Calculations on the As1 Si1 Ta1(100) surface (space group P4/nmm, tetragonal) (7.0 Å slab) with PBE yield a density of states within about 0.2 eV of the Fermi energy of 0.626 states/eV per atom.